Simulation summary

formula	symmetry	case	functional	mean Si 2p3/2 core-electron binding energy (CEBE) neglecting final-state effects [eV]	range of initial-state Si 2p3/2 binding energies across sites [eV]
chalcopyrite BeSiAs2	I-42d	element: Si	r2SCAN, initial state alone	99.83	0.00